## tetragonal Ti2Mn2VFeAl2 (P-4m2)
PET-OMat-S (machine-learned potential) results
remark: without LO-TO splitting
top optical phonon: 354 cm⁻¹

## rhombohedral SrMg2Au2Pb2 (R-3m)
PET-MAD-S 1.6 (machine-learned potential) results
remark: without LO-TO splitting
top optical phonon: 236 cm⁻¹

## orthorhombic GeClF3 (Cmc21), at 4 GPa
rVV10 results
remark: without LO-TO splitting
top optical phonon: 707 cm⁻¹

## rhombohedral CoCuAl12 (R-3)
MACE-MPA-0 (machine-learned potential) results
remark: without LO-TO splitting
top optical phonon: 321 cm⁻¹

## rhombohedral CoNi2Si4 (R-3m)
PBEsol results
remark: without LO-TO splitting
top optical phonon: 399 cm⁻¹

## trigonal ordered Cd0.125Zn0.875Te (P3m1)
MACE-MPA-0 (machine-learned potential) results
remark: without LO-TO splitting
top optical phonon: 182 cm⁻¹

## rhombohedral IrRhNi2Al4 (R-3m)
PBEsol results
remark: without LO-TO splitting
top optical phonon: 342 cm⁻¹

## monoclinic Ta5Pt (C2/m)
PET-OMAD-S (machine-learned potential) results
remark: without LO-TO splitting
top optical phonon: 183 cm⁻¹

## tetragonal BaCdAsF (P4/nmm), on the lattice of BaCdSbF
r2SCAN results
remark: without LO-TO splitting
top optical phonon: 225 cm⁻¹

## rhombohedral RaPtCl6 (R-3m)
PET-MAD-S 1.6 (machine-learned potential) results
remark: without LO-TO splitting
top optical phonon: 328 cm⁻¹

## monoclinic Cu2HgGeS3Se (Cm)
PET-OMAD-S (machine-learned potential) results
remark: without LO-TO splitting
top optical phonon: 352 cm⁻¹

## B2 AgSc, +1% biaxial strain in the (001) plane, other dimensions held
PET-OMat-S (machine-learned potential) results
remark: without LO-TO splitting
top optical phonon: 152 cm⁻¹